When the reaction Ga-O + NH3 → Ga-NH2 + H-O of one molecule with one Ga-O bond in a-Ga₂O₃ (in the product state for one representative 2.01 Å Ga–O bond, attacked Ga initially coordinated by 6 O, leaving O by 3 Ga at 112° and 136° to that bond) is calculated with r2SCAN+rVV10 (remark: a learned potential made the glass; other bonds change too), the Bader effective charge of the Ga being attacked is 1.92 e, the leaving O Bader charge is -1.35 e, the Bader charge on the N atom of the molecule is -1.36 e and the Bader charge on the transferred H atom is 0.67 e.
When one triplet O2 molecule in a-TiO₂ (most favorable site in one cell, center to nearest glass atom 1.81 Å before insertion, shortest contact after insertion 2.44 Å for O–O, no thermal motion) is calculated with r2SCAN+rVV10 (remark: a learned potential made the glass; bonds of the glass change; the search can miss sites where the gas takes an electron or reacts), the highest harmonic frequency of the guest (host atoms fixed) is 1630 cm^-1, the rigid-host harmonic frequency ω of guest mode 2 (in descending order of frequency) is 290 cm^-1, the 3rd highest harmonic frequency of the guest (host atoms fixed) is 210 cm^-1, the 4th highest harmonic frequency of the guest (host atoms fixed) is 150 cm^-1, the 5th highest harmonic frequency of the guest (host atoms fixed) is 130 cm^-1 and the 6th highest harmonic frequency of the guest (host atoms fixed) is 90 cm^-1.